DFT results

Calculations on gaseous CuCp(C2Me2) (name: (2-butyne)(cyclopentadienyl)copper) with binary-encounter-Bethe (BEB) theory on Hartree-Fock orbitals with an ωB97M-V threshold (remark: not checked against measurements; Hartree-Fock's electronic state may differ from DFT's) yield a total electron-impact ionization cross section at 8 eV of 0.470 Å², a total electron-impact ionization cross section at 10 eV of 1.45 Å², a total electron-impact ionization cross section at 12 eV of 2.47 Å², a total electron-impact ionization cross section at 15 eV of 4.21 Å², a total electron-impact ionization cross section at 20 eV of 7.98 Å² and a total electron-impact ionization cross section at 30 eV of 14.3 Å².